DFT results

| compound | system | functional | remark | result |
|---|---|---|---|---|
| neutral Nb atom interacting with a neutral Ru atom in vacuum | lowest electronic state found, relative to the separate atoms | scalar-relativistic r2SCAN | not checked against measurements | pair interaction energy at an interatomic distance of 0.7 Å 877.5 eV; pair interaction energy at an interatomic distance of 0.8 Å 520.1 eV; pair interaction energy at an interatomic distance of 0.9 Å 303.4 eV; pair interaction energy at an interatomic distance of 1 Å 177.4 eV; pair interaction energy at an interatomic distance of 1.1 Å 104.0 eV; pair interaction energy at an interatomic distance of 1.2 Å 60.14 eV |
| a-In-Ga-O (cation ratio In:Ga = 2:1) | In atom (bonded to 4 O and 1 H; to 5 O without the defect; 1.92 Å from the defect) at interstitial H (charge -1; as H on metal; nearest metals In at 1.9 Å, In at 1.9 Å, In at 2.8 Å, In at 3.0 Å and In at 3.3 Å) | LAK on r2SCAN geometries | such values missed their lab check, which had only other elements; a learned potential made the glass; usually not the lowest form at this charge; includes a lasting rearrangement of the glass | C_Q (e²qQ/h) of ¹¹⁵In -141 MHz |